Calculations on C at the Al position in AlSb (F-43m) with r2SCAN+rVV10 with HSE06 band edges (remark: this method missed its lab check on levels) yield a zero-phonon transition energy for electron capture by the q = +1 defect of 1.07 eV.
With RPBE//rev-vdW-DF2, we obtain for the reaction H2O* + Cl* → HCl* + OH* on Si-terminated tetragonal WSi2(112) (remark: a lower minimum lies just before the saddle) a reaction barrier referenced to the separately adsorbed reactants of 0.40 eV.
With LC-ωPBE-D3(BJ)/SMD//B3LYP-D4, we obtain for F⁻-assisted hydrolysis of the Si–O bond in Si(OH)3-OSiH3 (SiO2 cluster model) in aqueous solution (associative pathway, 3 additional explicit waters, etchant concentration 1 mol/L) (remark: this method missed its lab check) a Gibbs free energy of the reactant complex relative to the separated reactants at 25 °C of 12.2 kJ mol⁻¹, a ΔG_TS1 referenced to the separate reactants (Si–O bond making and H transfer, T = 25 °C) of 73.7 kJ mol⁻¹, a free energy of the adduct intermediate relative to the isolated reactants at 25 °C of 54.2 kJ mol⁻¹, a ΔG_TS2 (Si-O breaking + H transfer, T = 25 °C, relative to the free reactants) of 71.7 kJ mol⁻¹ and a Gibbs energy ΔG of the post-reactive complex relative to the reactants at infinite separation (25 °C) of 20.3 kJ mol⁻¹.
Calculations on the gas-phase dissociative ionization e⁻ + InCl2(Me-amd) → InCl(Me-amd)⁺ + Cl + 2 e⁻ (Me-amd: N,N'-dimethylacetamidinato) with r2SCAN-D4//ωB97X-D3(BJ) (remark: not checked against measurements) yield a thermochemical onset at 0 K of 10.46 eV.
With harmonic transition-state theory on r2SCAN+rVV10//rev-vdW-DF2, we obtain for the surface reaction RuOF4(ads) + BH2(ads) → RuOF3(ads) + BH2F(ads) on Ru(0001) (remark: the same calculation in rev-vdW-DF2 missed its lab check on barriers) a log₁₀(k1/s⁻¹), forward step, per site with θ = 1 for each adsorbed reactant, T = 200 °C of 5.2, a log₁₀(k1/s⁻¹), forward step, per site with θ = 1 for each adsorbed reactant, T = 300 °C of 6.7 and a log₁₀(k1/s⁻¹), forward step, per site with θ = 1 for each adsorbed reactant, T = 400 °C of 7.7.
Calculations on vacant O site near the boundary between non-crystalline HfO2 and non-crystalline InGa3Zn2O8 (0.7 Å into the amorphous InGa3Zn2O8 from interface 1, total charge 0, reaction: the O vacancy + H2 → 2 H on its cations) with HSE06 (remark: one path at one site in one model; an end point may not be fully relaxed; may include a change elsewhere in the stack; the products have a lower arrangement; not checked against measurements) yield a formation energy of the final state from the neutral site and gas-phase H2 of 1.36 eV.
Calculations on the gas-phase oxidative addition RhCl(CO)2 + CH3CH2I → Rh(C2H5)ClI(CO)2 with ωB97M-V//ωB97X-D3(BJ) (remark: this method missed its lab check on activation energies; backside and radical paths weren't searched) yield an enthalpy barrier at 298 K with respect to the free reactants on the singlet potential energy surface of 13.0 kJ mol⁻¹.
Calculations on Na2AuSn3 (P6_3/mmc) (cell and coordinates from the r²SCAN meta-GGA) with PBEsol + Boltzmann transport with a constant mean free path (remark: the same calculation in r2SCAN missed its lab check; the mean Hall coefficient's sign depends on the scattering that is assumed) yield an apparent carrier concentration from the magnitude of the mean Hall coefficient at 295 K of 0.339 ×10²² cm⁻³ and a Hall mobility per nm of mean free path at 295 K of 3.88 cm2/V·s.
With CCSD(T)//ωB97X-D3(BJ), we obtain for the gas-phase ion-pair formation e⁻ + EtSH → CH2CH2SH⁺ (rearranged) + H⁻ + e⁻ (parent molecule: ethanethiol) (remark: not checked against measurements) a thermochemical onset at 0 K of 10.26 eV.
Calculations on (111) cleavage with S replacing Si atoms at the fracture plane in Si (Fd-3m) (Γ_S = 1.95 nm⁻² (1 per 4 primitive 2D cells), cell charge q = 0, cleaved between atomic planes spaced by 2.36 Å) with r²SCAN yield a cleavage stress σ at an opening of 0.25 Å (unrelaxed) of 18.4 GPa, a cleavage stress σ at an opening of 0.45 Å (unrelaxed) of 22.5 GPa, a cleavage stress σ at an opening of 0.54 Å (unrelaxed) of 22.8 GPa, a cleavage stress σ at an opening of 0.65 Å (unrelaxed) of 22.4 GPa, a cleavage stress σ at an opening of 0.9 Å (unrelaxed) of 19.7 GPa and a cleavage stress σ at an opening of 1.4 Å (unrelaxed) of 11.5 GPa.
Calculations on a surface Ru atom (bonded to H, 6 Al and 4 Ru; level with the adsorbate-free surface's top heavy atom) beside reacted SiMe3(NHSiMe3) (split into C5H16NSi2 (on Ru) and CH3 (on Ru)) on clean (110)-oriented RuAl surface (coverage 1.00 × 10¹⁴ cm⁻²) with r2SCAN+rVV10 (remark: other products may be lower) yield a Ru–H bond length of 2.06 Å, a minimum Ru–Al bond length of 2.56 Å, a d_max(Ru–Al) of 2.59 Å, a smallest bonded Ru–Ru distance of 2.99 Å and a maximum Ru–Ru bond length of 3.04 Å.
Calculations on an isolated system of one neutral cobalt atom and one neutral rubidium atom (most stable electronic state found) with scalar-relativistic r2SCAN yield a HOMO energy at 2 Å of -3.49 eV, a HOMO energy at 2.2 Å of -3.40 eV and a HOMO energy at 2.4 Å of -3.08 eV.
Calculations on an O atom (bonded to 2 Si at 1.63 to 1.64 Å with an angle of 141°; 0.4 Å into the Si from the interface) in a stack of Si(001)–SiO2 interface subjected to a biaxial compression of 1.5% with HSE06 (remark: one small model of the interface) yield a net charge on O from ground-state IAO population analysis of -0.88 e.
With r2SCAN+rVV10 + harmonic transition-state theory on rescaled r2SCAN geometries and vibrations, we obtain for Cl_{i} migration in Ta (Im-3m) (remark: not checked against measurements; most of the impurity would be trapped at vacancies, so a measured diffusivity would be lower) a common logarithm of the diffusion constant in m² s⁻¹ at 100 °C of -21.8, a common logarithm of the diffusion constant in m² s⁻¹ at 400 °C of -15.2, a common logarithm of the diffusion constant in m² s⁻¹ at 800 °C of -12.1, a diffusion activation energy Q (from the slope of the Arrhenius plot at 400 °C) of 1.11 eV and a log10 of the diffusion pre-exponential factor D0 (m²/s) at 400 °C of -6.8.
Calculations on gaseous Ru(cod)(CO) (name: carbonyl(1,5-cyclooctadiene)ruthenium) with ωB97X-D3(BJ) yield a zero point energy (ZPE) of 5.230 eV.
Calculations on Sb-substituted Si3Ge (P-4m2, 4.17% of the Si sublattice, dopant concentration 1.5×10²¹ cm⁻³) (ordered alloy, periodic array of neutral dopants, site beside 2 Si and 2 Ge, at the undoped r2SCAN lattice, site symmetry mm2, no spin-orbit coupling) with HSE06 on r2SCAN geometries (remark: not checked against measurements; another form is close in energy, and other methods may prefer it; the sampled k-points may miss some valleys) yield an electron Fermi energy referenced to the conduction band edge of 0.534 eV.